{"compound": "initially bare tetragonal SrTiO3(001), SrO-ended, after replacing 5.0 O per nm² by 2 Cl each", "system": "1.21 nm² cell", "method": "r2SCAN+rVV10", "remark": "a rebuilt layer, which a real surface needn't reach; from a provisional projection", "bond-averaged ICOHP before surface treatment for the retained back bonds to oxygen of a raised surface strontium atom binding 5 added Cl [eV]": -0.74, "average ICOHP of the intact Sr–O back bonds after modification for a lifted surface Sr atom bonded to 5 added Cl [eV]": -0.96}
{"compound": "(111)-oriented bixbyite Y2O3 hydroxylated to 3.1 bridging OH per nm² and then covered with 3.1 adsorbed HCl per nm²", "system": "periodic surface cell, 1.94 nm² in area", "method": "r2SCAN+rVV10", "remark": "a rebuilt layer, which a real surface needn't reach; from a provisional projection", "mean ICOHP of the intact Y–O back bonds before modification, for surface Y bonded to 1 Cl of the added atoms [eV]": -3.58, "average Y-O back-bond ICOHP after surface modification (unbroken bonds, surface Y with 1 added Cl) [eV]": -3.23}
{"compound": "HBr-covered rutile SnO2(110) (1.6 HBr/nm², initially bare)", "system": "periodic surface cell, 1.29 nm² in area", "method": "r2SCAN+rVV10", "remark": "from a provisional projection; sensitive to the slab's thickness", "mean ICOHP of the intact Sn–O back bonds before modification, for surface Sn bonded to 1 Br of the added atoms [eV]": -5.00, "average Sn-O back-bond ICOHP after surface modification (unbroken bonds, surface Sn with 1 added Br) [eV]": -4.37}
{"compound": "clean rutile GeO2(110) surface after O → 2 Br exchange at 5.6 O sites per nm²", "system": "periodic surface cell, 1.07 nm² in area", "method": "r2SCAN+rVV10", "remark": "a rebuilt layer, which a real surface needn't reach; from a provisional projection; sensitive to the slab's thickness", "bond-averaged ICOHP before surface treatment for the retained back bonds to oxygen of a raised surface germanium atom binding 3 added Br [eV]": -6.11, "average ICOHP of the intact Ge–O back bonds after modification for a lifted surface Ge atom bonded to 3 added Br [eV]": -7.30}